DFT results

When the Ba3In2As4 (110) surface [#12] (film thickness 12.5 Å) is calculated with HSE06 hybrid DFT, the mean nearest-neighbour distance is 2.805 Å, the separation of the film's two opposite outermost atomic planes is 11.60 Å and the shortest interatomic distance is 2.525 Å.

We ran r2SCAN meta-GGA on Zr substituting for Nb (site 2 of 2) in Ta2Nb2TiC5 [R3m] (1 in 8) and found that its cell parameter a is 3.154 Å, its c is 38.54 Å, its average distance from the impurity site to the 6 nearest atoms is 2.276 Å and its relative change in volume per atom is 0.728 %.

When Al6P5Sb [#5] is calculated with r2SCAN meta-GGA, the m_e* is 0.30 m0.

We ran HSE06 hybrid DFT on Ag3VTe4 [#215] and found that its theoretical largest energy gap near the Fermi level is 1.368 eV and its theoretical ε(lowest unoccupied) − ε(highest occupied) is 1.368 eV.

When the NiAu2 (110) surface [#139] (film thickness 8.0 Å) is calculated with DFT (PBEsol), the work function is 5.30 eV.

We ran HSE06 hybrid DFT on the tetragonal CsAgCl2 (100) surface (film thickness 9.9 Å) and found that its mean nearest-neighbour distance is 2.807 Å, its separation of the film's two opposite outermost atomic planes is 7.985 Å and its shortest interatomic distance is 2.505 Å.

We ran HISS on Sn substituting for Si (4-fold site) in Mo2CoNiSi2 [R3m] (1 in 8) (remark: doubtful: the k-mesh, or the interpolation on it, may be too coarse) and found that its DOS within ~0.4 eV of E_F is 0.478 states/eV per atom.

We ran HSE06 hybrid DFT on neutral antisite W on the Zr sublattice in ZrW2O8 [#31] (44-atom supercell, elemental reference states) and found that its formation energy is 6.04 eV.

When KAsSeO6 [P312] is calculated with r2SCAN meta-GGA (remark: doubtful), the directional harmonic mean hole mass ⟨1/m_h*⟩⁻¹ is 5.079 m0.

When Ta at the Ti position in TiV3In2C2 [#156] (1/4 substitution) is calculated with mBEEF (remark: doubtful: it includes the strain energy of another functional's geometry), the substitution energy is 0.66 eV.

We ran r2SCAN+SOC on the BaCaAg2Zn2 (11-20) surface [#164] (film thickness 4.7 Å) and found that its work function is 3.16 eV.

We ran DFT (PBEsol) on Ge at the P position in H2MnPCO6 [#12] (1/4 substitution) and found that its substitution energy is 2.84 eV.

When Rb at the Cs position in CsAuH3 [#139] (1/6 substitution) is calculated with HSE06 hybrid DFT (remark: doubtful: it includes the strain energy of another functional's geometry), the substitution energy is 0.13 eV.

We ran r2SCAN meta-GGA on the Fe2Co3Ga (10-10) surface [#164] (film thickness 6.9 Å) and found that its mean nearest-neighbour distance is 2.396 Å, its separation of the film's two opposite outermost atomic planes is 5.789 Å and its shortest interatomic distance is 2.330 Å.

When a neutral missing Cd atom in CdSn2Te3 [#139] (30-atom supercell, elemental reference states) is calculated with HSE06 hybrid DFT (remark: doubtful: it includes the strain energy of another functional's geometry), the formation energy is 0.73 eV.

We ran PET-OMat-S (machine-learned potential) on neutral antisite Y on the Co sublattice in YCo4Ni8 [#12] (26-atom supercell, elemental reference states) and found that its formation energy is 1.64 eV.

When AgSO3 [C2/m] is calculated with r2SCAN+D3(BJ), the theoretical electronic band gap is 0.00 eV.

We ran HSE06 hybrid DFT on a (001) thin film of Ra2AuO3 (≈13-Å-thick layer with the outermost Ra substituted by Ba, indices in the ordered crystal's lattice basis) and found that its theoretical electronic band gap is 0.00 eV.

When the CoPdNi4 (11-20) surface [#156] (film thickness 3.8 Å) is calculated with r2SCAN meta-GGA, the DOS within ~0.2 eV of E_F is 0.971 states/eV per atom, the spin polarization near E_F is -68.91 % and the maximum site-projected spin moment is 2.090 μB.

We ran DFT (PBEsol) on Se at the Ni position in Ni2GeO4 [#227] (1/8 substitution) and found that its total magnetic moment per cell is 13.99 μB and its maximum site-projected spin moment is 1.561 μB.

We ran r2SCAN meta-GGA on La3NPBi [P21/m] and found that its shortest interatomic distance is 2.237 Å.

We ran HSE06 hybrid DFT on neutral antisite P on the As sublattice in In3PAsSb [#115] (calculated in a cell of 24 atoms) and found that its theoretical largest energy gap near the Fermi level is 0.350 eV and its theoretical ε(lowest unoccupied) − ε(highest occupied) is 0.350 eV.

We ran HSE06 hybrid DFT on Rb at the Fr position in FrScSe2 [#194] (1/8 substitution) and found that its theoretical largest energy gap near the Fermi level is 2.243 eV and its theoretical ε(lowest unoccupied) − ε(highest occupied) is 2.243 eV.

We ran r2SCAN0 on Cu at the Fe position in βII-Li2FeSiO4 (1/4 substitution) (remark: doubtful) and found that its theoretical largest energy gap near the Fermi level is 1.641 eV.